| Compound | Case | Method | Remark | Result |
|---|---|---|---|---|
| amorphous Zr4Al3 (a-Zr4Al3) | melt-quenched, static structure | PBEsol + Kubo-Greenwood | the same calculation in r2SCAN missed its lab check on glasses; a learned potential made the glass | ρ(T → 0) 176 μΩ-cm |
| two-atom system of uncharged Si and Ca in free space | zero of energy at infinitely separated atoms, lowest electronic state obtained | scalar-relativistic LDA | not checked against measurements | interaction potential at an internuclear distance of 1 Å 77.69 eV; interaction potential at an internuclear distance of 1.1 Å 49.54 eV; interaction potential at an internuclear distance of 1.2 Å 31.60 eV; interaction potential at an internuclear distance of 1.3 Å 20.28 eV; interaction potential at an internuclear distance of 1.4 Å 13.11 eV; interaction potential at an internuclear distance of 1.5 Å 8.501 eV |
| hydroxylated monoclinic HfO2(-111), with 2.3 terminal OH and 2.3 bridging OH per nm² | band of the bend of OH bonded to two Hf (mixed with the skeletal bend at OH bonded to two Hf; symmetric Hf-O stretch of OH bonded to two Hf; the 5th highest in wavenumber of 5 such; 2 modes per cell) at the reacting site before the step O-H* + O-HfCl3* → (O)2HfCl2* + HCl (earlier: HfCl4 binds at O-H and loses Cl as HCl), 1.3 nm² cell | r2SCAN+rVV10 | less sure, as it couples to atoms that were held | share of the assigned vibration in the band 41 % |
| Cl atom loss from gaseous IrOCl2 to form IrOCl | - | B2GP-PLYP-D3(BJ)//ωB97X-D3(BJ) | not checked against measurements | D_0 2.90 eV |
| reaction CCN* → CN* + C* on the Si-terminated tetragonal MoSi2(112) surface | - | harmonic transition-state theory on r2SCAN+rVV10//rev-vdW-DF2 | the same calculation in rev-vdW-DF2 missed its lab check on barriers | log10 of the forward rate constant in s⁻¹ at 200 °C -7.5; log10 of the forward rate constant in s⁻¹ at 300 °C -3.8; log10 of the forward rate constant in s⁻¹ at 400 °C -1.2 |
| formation of F* and H* from HF* on a γ-TiAl(110) slab terminated by its Al layer | - | rev-vdW-DF2 | this method missed its lab check | reaction barrier measured from the adsorbed reactant 0.21 eV; transition-state level on the energy profile, with the gas-phase reactant as zero -0.06 eV |
| gas-phase reaction SiMe3(OMe) + NH3 → SiMe3(NH2) + MeOH | - | transition-state theory on CCSD(T)//PBE0-D3(BJ) | not checked against measurements; the barrier from the reactants' complex may be much higher | log10(k_obs/s⁻¹) under pseudo-first-order conditions, 100 Pa co-reactant, 200 °C -14.6; log10(k_obs/s⁻¹) under pseudo-first-order conditions, 100 Pa co-reactant, 300 °C -11.6; log10(k_obs/s⁻¹) under pseudo-first-order conditions, 100 Pa co-reactant, 400 °C -9.6 |
| monoclinic (P21/c) ZrO2 with Al on 6.25% of the cation sites and Ta on 6.25% of the cation sites | stress-free, one quasi-random Zr28Al2Ta2O64 cell | PBEsol | - | average clamped static dielectric constant 20.8; smallest principal static relative permittivity, strain-clamped 17.2; median principal value of the static relative permittivity tensor, constant strain 21.7; largest principal static εr at constant strain 23.5 |